First-principles data

| Crystal | Space group | Case | Functional | Result |
|---|---|---|---|---|
| CsZnAs | P6$_{3}$/mmc | - | mBEEF | hole conductivity effective mass (directional harmonic mean) 0.111 m₀ |
| In$_{2}$MnZnF$_{6}$ | Fm$\bar{3}$m | -2% (110) biaxial strain | HSE06 hybrid DFT | calculated band gap 3.6 eV |
| BaInGaTe$_{4}$ | P$\bar{4}$2m | - | r2SCAN meta-GGA | calculated band gap 1.1 eV |
| Cs$_{2}$H$_{2}$FCl$_{3}$ | Fmm2 | +2.4% uniaxial deformation along [100] | GGA-PBEsol | strain energy 0.701 meV per atom; longitudinal stress in uniaxial tension (+) or compression (−) 0.347 GPa |
| Ti$_{2}$SiGeO$_{8}$ | I$\bar{4}$m2 | with the lattice vectors of Sn$_{2}$SiGeO$_{8}$ | GGA-PBEsol | calculated E$_{g}$ (direct) 2.370 eV |
| TaRu$_{2}$ | I4/mmm | - | r2SCAN meta-GGA | average volume per atom 15 Å³/atom |
| SrTaP$_{2}$O$_{8}$ | C2/m | - | GGA-PBEsol | minimum optical phonon frequency ω$_{min}$ at the Γ point (imaginary modes negative) 31.25 1/cm |
| YSc$_{2}$AlN$_{4}$ | Cmmm | +1.2% (010) biaxial strain | GGA-PBEsol | strain energy 3.489 meV per atom; average in-plane stress (σ$_{xx}$ + σ$_{yy}$)/2 (tensile > 0) 4.077 GPa |